Computed values

Q: What does SevenNet-l3i5 (machine-learned potential) give for double perovskite MoCaBa$_{2}$O$_{6}$(1 1 0) surface (5.9 Å film)?
A: The γ$_{surf}$ is 0.77 J/m².

Task: estimate the PET-MAD-S 1.6 (machine-learned potential) result for the (11-20) surface of In5NAs4 (space group R3m) (6.3 Å film).
Answer: γ$_{surf}$ 0.54 J/m²

Task: estimate the GGA-PBEsol result for W$_{2}$GeSi$_{3}$(0 1 0) surface (space group Amm2) (4.6 Å film).
Answer: γ$_{surf}$ 2.29 J/m²

Q: What does GGA-PBE give for TiZr$_{2}$N$_{3}$(10$\bar{1}$0) surface (space group P$\bar{3}$m1) (10.9 Å film) (remark: doubtful: it includes the strain energy of another functional's geometry)?
A: The γ$_{surf}$ is 2.69 J/m².

Q: What does SevenNet-l3i5 (machine-learned potential) give for the (10-10) surface of CoNi (space group R-3m) (4.2 Å film)?
A: The γ$_{surf}$ is 2.31 J/m².

Q: What does GGA-PBEsol give for the (100) surface of Ni3Fe (space group Pmmn) (8.0 Å film)?
A: The γ$_{surf}$ is 2.36 J/m².

Q: What does r2SCAN meta-GGA give for Pd$_{2}$CoTi$_{3}$Ge$_{3}$(0 1 0) surface (space group Amm2) (22.9 Å film)?
A: The γ$_{surf}$ is 2.05 J/m².

Q: What does CHGNet 0.3.0 (machine-learned potential) give for Al$_{12}$Mo(0 0 1) surface (space group Im$\bar{3}$) (11.3 Å film)?
A: The γ$_{surf}$ is 0.60 J/m².

Task: estimate the DFT-LDA result for tetragonal VLaO$_{4}$(1 1 0) surface (10.5 Å film) (remark: doubtful: it includes the strain energy of another functional's geometry).
Answer: γ$_{surf}$ 0.88 J/m²

Q: What does GGA-PBEsol give for zinc-blende HgTe(1 1 0) surface (13.8 Å film)?
A: The γ$_{surf}$ is 0.18 J/m².

Task: estimate the DFT-LDA result for Ni$_{2}$GeSi(0 0 1) surface (space group P2$_{1}$/m) (11.5 Å film) (remark: doubtful: it includes the strain energy of another functional's geometry).
Answer: γ$_{surf}$ 1.88 J/m²

Task: estimate the DFT-LDA result for AuPd(11$\bar{2}$0) surface (space group R$\bar{3}$m) (9.8 Å film).
Answer: γ$_{surf}$ 1.82 J/m²

Task: estimate the GGA-PBE result for ZrTiO$_{4}$(1 0 0) surface (space group P$\bar{4}$2$_{1}$m) (7.2 Å film).
Answer: γ$_{surf}$ 0.85 J/m²

Task: estimate the rigid-ion Morse (force field) result for the (100) surface of SnGeO4 (space group Pmn21) (9.3 Å film).
Answer: γ$_{surf}$ 2.18 J/m²

Q: What does SevenNet-l3i5 (machine-learned potential) give for ZrHfN$_{2}$(11$\bar{2}$0) surface (space group P$\bar{6}$m2) (6.3 Å film)?
A: The γ$_{surf}$ is 1.97 J/m².

Q: What does GGA-PBEsol give for Ni$_{2}$AsI(11$\bar{2}$0) surface (space group P$\bar{6}$m2) (7.5 Å film) (remark: doubtful: it includes the strain energy of another functional's geometry)?
A: The γ$_{surf}$ is 0.40 J/m².

Task: estimate the PBE+D3(BJ) result for the (11-20) surface of CdZnSe2 (space group R3m) (10.3 Å film) (remark: doubtful: it includes the strain energy of another functional's geometry).
Answer: γ$_{surf}$ 0.47 J/m²

Q: What does GGA-PBEsol give for PbSi$_{2}$Ge$_{3}$(0 1 0) surface (space group Imm2) (12.2 Å film)?
A: The γ$_{surf}$ is 1.04 J/m².

Q: What does GGA-PBEsol give for Al$_{3}$InAs$_{4}$(0 1 0) surface (space group Cm) (10.2 Å film)?
A: The γ$_{surf}$ is 0.64 J/m².

Task: estimate the MACE-MPA-0 (machine-learned potential) result for Ti$_{2}$CO$_{2}$(1 0 0) surface (space group I$\bar{4}$m2) (8.2 Å film).
Answer: γ$_{surf}$ 1.16 J/m²

Task: estimate the GGA-PBE result for the (110) surface of tetragonal SiS2 (space group I-42d) (6.0 Å film).
Answer: γ$_{surf}$ 0.56 J/m²

Task: estimate the MACE-MPA-0 (machine-learned potential) result for VTiGe$_{4}$(1 1 0) surface (space group F222) (6.4 Å film).
Answer: γ$_{surf}$ 1.33 J/m²

Task: estimate the GGA-PBE result for ZnSe(1 1 0) surface (10.0 Å film) (remark: doubtful: it includes the strain energy of another functional's geometry).
Answer: γ$_{surf}$ 0.31 J/m²
Measurements on it find a surface energy of 0.6 J/m² ((110) face, fracture energy, fracture experiments).

Task: estimate the GGA-PBEsol result for NbTaTe$_{8}$(1 0 0) surface (space group P422) (19.4 Å film).
Answer: γ$_{surf}$ 0.15 J/m²